Calculated properties

Calculations on an ordered alloy with Sn substituting for 1 of 16 Ge atoms in Ge [Fd-3m, no. 227] (cell formula Ge15Sn, SG R3m, charge 0, tensile axis [111], other σij = 0) with r2SCAN yield an interatomic distance for the most elongated Ge–Ge neighbor pair under 0% tensile strain of 2.490 Å, an interatomic distance for the most elongated Ge–Ge neighbor pair under 1% tensile strain of 2.508 Å, an interatomic distance for the most elongated Ge–Ge neighbor pair under 2.5% tensile strain of 2.535 Å, an interatomic distance for the most elongated Ge–Ge neighbor pair under 5% tensile strain of 2.585 Å, an interatomic distance for the most elongated Ge–Ge neighbor pair under 7.5% tensile strain of 2.640 Å and an interatomic distance for the most elongated Ge–Ge neighbor pair under 10% tensile strain of 2.703 Å.